Simulation summary

We ran TM on ordered SrAuAs$_{0.5}$Sb$_{0.5}$ [P3m1, #156] (same cell size and shape as Ca$_{2}$Au$_{2}$AsSb) and found that its theoretical E$_{g}$ is 0.00 eV.